crystal  symmetry  theory  lightness (L*)  CIE 1976 a* coordinate  yellowness (b*)  C*ab
Ba2Au3Zn4Ga  P-4m2  r2SCAN  85  0.00  1  1
ordered ScAs₀.₂₅P₀.₇₅  Cmmm  r2SCAN  70  0.00  2  2
La2NiAl  R3m  r2SCAN  81  -2  -1  2
CoNi₂Zn  Cmmm  r2SCAN  84  -1  4  4
Sc₅CuAl₄  P4/mmm  r2SCAN  79  -2  3  4
Hf₂RhIrGe₂  Pmc2₁  r2SCAN  76  2  5  6
SrRuGa₆  P4/mmm  r2SCAN  78  4  4  6
Ni5Zn2Al  I4/mmm  r2SCAN  82  1  9  9
HfZn  Cmcm  r2SCAN  72  1  5  5
Y₅IrAg₄  P4/mmm  r2SCAN  70  7  7  10
Th₂ScB₆C₃  P6/mmm  r2SCAN  70  -2  6  6
Zr₄C₂Sb  Cmcm  r2SCAN  71  4  -1  5